Computed values

r2SCAN+U predicts that CrB4O6N in #216 has a theoretical least direct gap of 3.32 eV.

HSE06 predicts that K2InGaSn4 in #122 has a theoretical least direct gap of 1.02 eV.

r2SCAN+U predicts that Cu2MgTiO4 in #10 has a theoretical least direct gap of 1.25 eV.

r2SCAN predicts that CsRbHfO3 in #15 has a theoretical least direct gap of 4.02 eV.

HSE06 predicts that (SF3)(BF4) in #146 has a theoretical least direct gap of 7.59 eV.

HSE06 predicts that SiO(SO3) in #62 has a theoretical least direct gap of 6.71 eV.

HSE06 gives Ca2Mo3O8 in #186 a theoretical least direct gap of 2.78 eV, a theoretical band gap with spin-orbit coupling of 2.78 eV, a density of 5.08 g/cm³ and an energy above competing phases of 20 meV/atom.

HSE06 predicts that Cu3Sn2Ge3P6 in #217 has a theoretical least direct gap of 0.62 eV, a density of 5.23 g/cm³ and an energy above competing phases of 62 meV/atom.